{"formula": "polar o-phase (Pca21) Hf0.5Zr0.5O2 (001) film with 6 layers of metal ions and vacuum on both sides", "case": "polar axis c, Hf and Zr in alternate planes, with 1 × (F⁻ added on the positive face and O replaced by F on the negative face) per 26 Å² cell", "xc": "r2SCAN+rVV10", "remark": "not checked against measurements; rough, as the bare film leaves this phase", "total-energy change from the pristine slab per charge pair introduced at the surfaces, with HF as reactant and H2O as product (negative = exothermic) [eV]": -1.682}
{"formula": "Mn in fcc Rh (at the Σ3 (112)[1-10] STGB)", "case": "substituting for Rh, 5.65 solute atoms per nm²", "xc": "LDA + Landauer transport", "remark": "the same calculation in r2SCAN missed its lab check on pure metals' clean boundaries; the solute hardly binds there; the solute's site lies off the boundary plane; what a magnetic solute adds depends strongly on the functional; may not be converged", "ΔγGB (specific resistance change from the clean GB) [fΩ m²]": 0.143, "RA [fΩ m²]": 0.527, "mean reflection coefficient for electrons [%]": 54.8, "area-normalised Landauer conductance, G/A [×10¹⁵ S/m²]": 1.040}